Calculated properties

Tl$_4$Sc$_3$PaTe$_8$ [R$\bar{3}$m, no. 166] by r²SCAN+rVV10 → average Bader charge of Tl 0.49 e, average Bader charge of Sc 1.66 e, average Bader charge of Pa 1.80 e, average Bader charge of Te -1.09 e
Ti$_5$Sn$_3$ [P6$_3$/mcm, no. 193] by r2SCAN meta-GGA → average Bader charge of Ti 1.02 e, average Bader charge of Sn -1.69 e
Ba$_3$Fe$_2$MoO$_9$ [P$\bar{3}$m1, no. 164] by r²SCAN+U → average Bader charge of Ba 1.59 e, average Bader charge of Fe 1.88 e, average Bader charge of Mo 2.85 e, average Bader charge of O -1.27 e
NaMgIrH$_6$ [P$\bar{4}$3m, no. 215] by r2SCAN meta-GGA → average Bader charge of Na 0.86 e, average Bader charge of Mg 1.72 e, average Bader charge of Ir -0.28 e, average Bader charge of H -0.38 e
BaB$_4$O$_7$ [Pmn2$_1$, no. 31] by r2SCAN meta-GGA → average Bader charge of Ba 1.66 e, average Bader charge of B 2.44 e, average Bader charge of O -1.63 e
Ba$_3$Sr$_2$Ca$_2$In$_4$ [P$\bar{3}$m1, no. 164] by r2SCAN meta-GGA → average Bader charge of Ba 1.01 e, average Bader charge of Sr 1.23 e, average Bader charge of Ca 1.25 e, average Bader charge of In -2.00 e
Y$_4$NiSe$_2$S [P2/m, no. 10] by r2SCAN meta-GGA → average Bader charge of Y 1.70 e, average Bader charge of Ni -2.16 e, average Bader charge of Se -1.51 e, average Bader charge of S -1.64 e
CsKLiBr$_3$ [Cmcm, no. 63] by r²SCAN+rVV10 → average Bader charge of Cs 0.85 e, average Bader charge of K 0.83 e, average Bader charge of Li 0.90 e, average Bader charge of Br -0.86 e